First-principles data

With ωB97M-V//ωB97X-D3(BJ), we obtain for the gas-phase dissociation CuCl(CNMe)⁺ → CuCl⁺ + CNMe (CNMe: methyl isocyanide) (remark: not checked against measurements; unsure, as CCSD(T) disagrees; the double hybrid and the other functionals disagree) a 0 K dissociation energy of 3.19 eV.

With ωB97M-V//ωB97X-D3(BJ), we obtain for the GeF2Br + Br⁺ dissociation channel of isolated GeF2Br2⁺ (remark: not checked against measurements) a 0 K dissociation energy of 3.74 eV.

Calculations on the gas-phase dissociation SiPhCl3⁻ → SiPhCl2 + Cl⁻ with ωB97M-V//ωB97X-D3(BJ) (remark: not checked against measurements) yield a 0 K dissociation energy of 1.58 eV.

Calculations on the gas-phase dissociation GaEtCl2⁺ → GaCl2 + C2H5⁺ with ωB97M-V//ωB97X-D3(BJ) (remark: not checked against measurements) yield a 0 K dissociation energy of 1.33 eV.

Calculations on the gas-phase dissociation SiMe3(NEtMe)⁺ → SiMe3 + NEtMe⁺ (rearranged) with ωB97M-V//ωB97X-D3(BJ) (remark: not checked against measurements) yield a 0 K dissociation energy of 1.86 eV.

Calculations on the gas-phase dissociation Hacnac⁻ → CH3NHC(CH)CH3 + CH3CO⁻ (parent molecule: 4-methylamino-3-penten-2-one) with ωB97M-V//ωB97X-D3(BJ) (remark: not checked against measurements; more diffuse functions might bind the anion more; the ion is at best metastable; a dipole-bound anion wouldn't show in this basis) yield a 0 K dissociation energy of 3.79 eV.

With ωB97M-V//ωB97X-D3(BJ), we obtain for gas-phase fragmentation of the SiHF2Br⁻ anion to H⁻ and neutral SiF2Br (remark: not checked against measurements) a 0 K dissociation energy of 3.41 eV.

With ωB97M-V//ωB97X-D3(BJ), we obtain for the gas-phase dissociation Mo(vinyl)F5⁺ (rearranged) → Mo(vinyl)F4⁺ + F (remark: not checked against measurements) a 0 K dissociation energy of 4.07 eV.

With ωB97M-V//ωB97X-D3(BJ), we obtain for the gas-phase dissociation BCl3(OH2)⁻ (in loosely held pieces) → BCl2(OH2) + Cl⁻ (remark: not checked against measurements) a 0 K dissociation energy of 2.41 eV.

With ωB97M-V//ωB97X-D3(BJ), we obtain for gas-phase fragmentation of the TeF4⁻ anion to F⁻ and neutral TeF3 (remark: not checked against measurements) a 0 K dissociation energy of 3.07 eV.

With ωB97M-V//ωB97X-D3(BJ), we obtain for the gas-phase dissociation BMe2(OAc)⁺ → BMe(OAc)⁺ + CH3 (remark: not checked against measurements) a 0 K dissociation energy of 0.49 eV.

Calculations on formation of the TiF⁻ product ion from gas-phase TiF(NH2)⁻ by NH2 loss with ωB97M-V//ωB97X-D3(BJ) (remark: not checked against measurements) yield a 0 K dissociation energy of 3.74 eV.

Calculations on the gas-phase dissociation nHexNH2⁺ → CH3CH2CH2CH2CH2CHNH2 + H⁺ (parent molecule: hexylamine) with ωB97M-V//ωB97X-D3(BJ) (remark: not checked against measurements) yield a 0 K dissociation energy of 8.80 eV.

With ωB97M-V//ωB97X-D3(BJ), we obtain for the gas-phase dissociation SeO2(OH)2⁻ → SeO(OH)2⁻ (as loosely held pieces) + O (remark: not checked against measurements) a 0 K dissociation energy of 2.36 eV.

With ωB97M-V//ωB97X-D3(BJ), we obtain for the gas-phase dissociation SnCl2(OMe)⁺ → SnCl2⁺ + OCH3 (remark: not checked against measurements) a 0 K dissociation energy of 2.87 eV.

Calculations on gas-phase fragmentation of the RhHCl2⁻ anion to Cl⁻ and neutral RhHCl with ωB97M-V//ωB97X-D3(BJ) (remark: not checked against measurements) yield a 0 K dissociation energy of 2.84 eV.

Calculations on the gas-phase dissociation NiHCl⁻ → NiCl + H⁻ with ωB97M-V//ωB97X-D3(BJ) (remark: not checked against measurements; an electronic state is unsure) yield a 0 K dissociation energy of 4.10 eV.

With ωB97M-V//ωB97X-D3(BJ), we obtain for the gas-phase dissociation Rh(C5Me5)(CO)⁻ → Rh(CO)⁻ + C5Me5 (remark: not checked against measurements) a 0 K dissociation energy of 3.12 eV.

With ωB97M-V//ωB97X-D3(BJ), we obtain for the breakup of the free negative ion CHFBr⁻ into CHBr⁻ and F fragments (remark: not checked against measurements) a 0 K dissociation energy of 4.79 eV.

With ωB97M-V//ωB97X-D3(BJ), we obtain for gas-phase elimination of atomic chlorine from TiCl2(NH3)⁺ yielding TiCl(NH3)⁺ (remark: not checked against measurements) a 0 K dissociation energy of 4.10 eV.

With ωB97M-V//ωB97X-D3(BJ), we obtain for the gas-phase dissociation SiBr(OMe)3⁺ → Si(OMe)3⁺ + Br (remark: not checked against measurements) a 0 K dissociation energy of 0.57 eV.

Calculations on the gas-phase dissociation SiH3(hfac)⁻ → SiH2(hfac) + H⁻ (hfac: hexafluoroacetylacetonato) with ωB97M-V//ωB97X-D3(BJ) (remark: not checked against measurements) yield a 0 K dissociation energy of 2.96 eV.

Calculations on the gas-phase dissociation CF3CH=CF2⁻ → CF3CHCF + F⁻ (parent molecule: 1,1,3,3,3-pentafluoropropene) with ωB97M-V//ωB97X-D3(BJ) (remark: not checked against measurements) yield a 0 K dissociation energy of 2.24 eV.

With ωB97M-V//ωB97X-D3(BJ), we obtain for the gas-phase dissociation Hf(NMe2)(OH)2⁻ → Hf(OH)2 + NMe2⁻ (remark: not checked against measurements) a 0 K dissociation energy of 3.52 eV.